Simulation summary

| Crystal | Symmetry | Functional | Remark | Energy of mixing from RbCsMgCl4 and RbCsMgBr4 in the I4mm structure [meV/atom] |
|---|---|---|---|---|
| tetragonal RbCsMgBr2Cl2 | I4mm, no. 107 | r²SCAN+D3(BJ) | doubtful: it includes the strain energy of another functional's geometry | -22.45 |